LAK predicts that TaNb$_2$N$_3$ (#8) has a density of states within about 0.2 eV of the Fermi level of 0.036 states/eV per atom.

RPBE predicts that HfWN$_2$ (#187) (+3.38% shear, axes [0001] and [11$\bar{2}$0]) has a density of states within about 0.2 eV of the Fermi level of 0.321 states/eV per atom and a mean Fermi velocity of 2.724 10⁵ m/s.

vdW-DF-cx predicts that WPCl (#187) has a density of states within about 0.2 eV of the Fermi level of 0.656 states/eV per atom.

DFT-PBE predicts that NbRu$_2$Al (#225) has a density of states within about 0.2 eV of the Fermi level of 0.071 states/eV per atom.

DFT-PBE predicts that PdNiGe$_2$ (#31) ([001] axis strained uniaxially by +0.5%) has a density of states within about 0.2 eV of the Fermi level of 0.336 states/eV per atom, an energy relative to the unstrained cell of 0.136 meV/atom and a uniaxial stress, positive in tension of 0.478 GPa.

r²SCAN+rVV10 gives Pd3AlPb2I2 (Imm2) a density of states within about 0.2 eV of the Fermi level of 0.320 states/eV per atom.

DFT-r2SCAN gives NiAs-type rhodium monotelluride a density of states within about 0.2 eV of the Fermi level of 0.606 states/eV per atom.

PW91 gives fluorite-type CoSi2 (Fm-3m) a density of states within about 0.2 eV of the Fermi level of 0.350 states/eV per atom and a mean Fermi velocity of 7.366 10⁵ m/s.

RPBE gives rocksalt cadmium(II) telluride a density of states within about 0.2 eV of the Fermi level of 0.422 states/eV per atom and a mean Fermi velocity of 5.205 10⁵ m/s.

PW91 predicts that NiCu (#221) (at 12 GPa) (remark: doubtful) has a density of states within about 0.2 eV of the Fermi level of 1.222 states/eV per atom.

DFT (LDA) gives TiTaS$_2$Te$_2$ (#187) (at 1 GPa) a density of states within about 0.2 eV of the Fermi level of 0.754 states/eV per atom.

DFT (LDA) predicts that fcc Ir (Fm-3m) has a density of states within about 0.2 eV of the Fermi level of 0.896 states/eV per atom, a mean Fermi velocity of 8.069 10⁵ m/s, a shear modulus (Hill average) of 252.4 GPa, a Young's modulus (Hill average) of 627.0 GPa, an elastic constant C11 of 672.3 GPa and an elastic constant C12 of 271.4 GPa. Measurements on Ir (Fm-3m) find a shear modulus of 210 GPa (fcc, 298 K, annealed), a Young's modulus of 524 GPa (annealed), a C11 of 580 GPa (fcc, 298 K) and a C12 of 249 GPa (fcc).